formula, symmetry, theory, result
Al1 Fe6 Ta5, "Immm, No. 71", r²SCAN, average Bader volume of Ta 14.4 Å^3; average Bader volume of Fe 14.5 Å^3; average Bader volume of Al 8.3 Å^3
Cu5 In1 Si1, "P4/mmm, No. 123", r²SCAN, imaginary dielectric function ε2 (interband only) at 3 eV 10; imaginary dielectric function ε2 (interband only) at 5 eV 6.1
C3H11N6O3PS2, "P-1, No. 2", r2SCAN+rVV10 shifted to the HSE06 gap, real part of the refractive index at 589 nm with the electric field 51° off the a axis 1.71; real part of the refractive index at 589 nm with the electric field 42° off the a axis 1.80; real part of the refractive index at 589 nm with the electric field 33° off the b axis 1.87
C4H2N5NaO, "P21/c, No. 14", r2SCAN+rVV10, B/G ratio 2.73; longitudinal sound velocity 4.38 km s⁻¹; sound velocity vT (shear mode) 2.17 km s⁻¹; average elastic wave velocity vm 2.44 km s⁻¹; Debye temperature (ΘD) 306 K; lower limit of lattice thermal conductivity 0.87 W/mK